formula & space group & case & theory & result \\
\hline
Cs₃Au₂Br & #71 & at 4 GPa & r²SCAN & longest Br bond length in the first coordination shell 3.423 Å; volume change -24.08 % \\
KNa₂TlBrCl₃ & #6 & biaxially strained by +1.5% in the (001) plane & HSE & longest Br bond length in the first coordination shell 3.272 Å; out-of-plane strain normal to (001) -1.329 % \\